RbNa2NbO4 (I-42m) by r²SCAN -> principal EFG component Vzz at the O site -0.54 ×10²¹ V/m², quadrupole asymmetry parameter for oxygen 0.06, unsigned quadrupole coupling constant (QCC) of O 0.333 MHz, O NQR frequency ν_NQR (highest line) 0.100 MHz
PdTa2Te5 (Cmcm, no. 63) by r²SCAN+rVV10 -> principal EFG component Vzz at the Pd site 2.40 ×10²¹ V/m², quadrupole asymmetry parameter for palladium 0.57, unsigned quadrupole coupling constant (QCC) of Pd 38.4 MHz, Pd NQR frequency ν_NQR (highest line) 10.9 MHz, principal EFG component Vzz at the Ta site -8.91 ×10²¹ V/m², quadrupole asymmetry parameter for tantalum 0.31
Na2ZrGeSe4 (P2/m) by r²SCAN -> principal EFG component Vzz at the Zr site -6.02 ×10²¹ V/m², quadrupole asymmetry parameter for zirconium 0.10, unsigned quadrupole coupling constant (QCC) of Zr 25.6 MHz, Zr NQR frequency ν_NQR (highest line) 7.67 MHz, principal EFG component Vzz at the Ge site 1.79 ×10²¹ V/m², quadrupole asymmetry parameter for germanium 0.01
TaPd5Au2 (I4/mmm) by r²SCAN -> principal EFG component Vzz at the Ta site -5.39 ×10²¹ V/m², quadrupole asymmetry parameter for tantalum 0.00, unsigned quadrupole coupling constant (QCC) of Ta 413 MHz, Ta NQR frequency ν_NQR (highest line) 88.6 MHz